Calculated properties

At the HSE level, Ba₂CuO₂F₂ in I4/mmm, no. 139 shows a sizes of the largest moments within atomic spheres (Cu) of 0.66 μB. According to r2SCAN shifted to the HSE06 gap, Sr2As2O7 in C2/m has a refractive index at long wavelengths of 1.66, an electronic permittivity of 2.75, a refractive index at 589 nm of 1.68, a birefringence at long wavelengths of 0.019, a birefringence at 589 nm of 0.019 and a Abbe number of 53. At the r²SCAN level, ordered Hf₁.₅Zr₀.₅Co in Pmc2₁, no. 26 shows a reflectance (450 nm) of 53 %, a reflectance (550 nm) of 50 %, a reflectance (633 nm) of 51 % and a reflectance (650 nm) of 52 %. According to r²SCAN, HoZnAsO in P4/nmm, no. 129 has an electrons per atom (filled shells, As 4p) of 4.5, a band centre from the valence band top (filled shells, As 4p) of -2.80 eV, an electrons per atom (filled shells, O 2p) of 4.9 and a band centre from the valence band top (filled shells, O 2p) of -4.50 eV. At the r2SCAN with spin–orbit coupling level, Na2Cu2ThS4 in C2/m shows a valence spin splitting of 0.00 meV, a valence spin splitting coefficient α of 0.00 eV Å, a conduction spin splitting of 0.00 meV and a conduction spin splitting coefficient α of 0.00 eV Å. According to r2SCAN+U, Li2NiMn2TiO8 in C2/m has a distance to the next valence band of its spin of 0.46 eV. According to r²SCAN, intermetallic Ta₆Mn₅Ru in Immm, no. 71 has a field gradient Vzz (Ru) of 0.97 ×10²¹ V/m², a field gradient's asymmetry (Ru) of 0.82, a quadrupole coupling size (Ru) of 10.8 MHz and a highest NQR line (Ru) of 2.93 MHz. According to r2SCAN+rVV10, alpha-strontium hafnium selenide has a mean Bader charge (Sr) of 1.53 e, a mean Bader charge (Hf) of 2.11 e and a mean Bader charge (Se) of -1.21 e. At the r²SCAN level, lanthanum copper tin silicide (La₂Cu₂SnSi) in P6̄m2, no. 187 shows an electrons per atom (filled shells, Sn 5s) of 1.4, a band centre from the Fermi level (filled shells, Sn 5s) of -7.59 eV, an electrons per atom (filled shells, Sn 5p) of 3.3, a band centre from the Fermi level (filled shells, Sn 5p) of -2.09 eV, an electrons per atom (filled shells, Si 3p) of 3.3 and a band centre from the Fermi level (filled shells, Si 3p) of -2.22 eV. At the r²SCAN level, Na₃YbSi₂O₇ in P6₃/m, no. 176 shows a sizes of spin moments (with spin-orbit coupling, Yb) of 0.87 μB. According to r²SCAN, intermetallic Ba₂MgPt₂In₃ in Cm, no. 8 has a states at Fermi level with spin-orbit coupling of 0.43 per eV per atom. At the r²SCAN level, cerium bismuth neptunium oxide (CeBi₂NpO₈) in P1̄, no. 2 shows a site moments (Np) of 0.98 μB.